Crystal & Symmetry & System & Theory & Energy relative to the Cmc21 order with 33% unlike pairs [meV/atom] \\
\hline
MgZn$_2$O$_3$ & Cmc2$_1$ & Cmc21 site ordering, fraction of unlike pairs = 56% & DFT (PBE) & -2.750 \\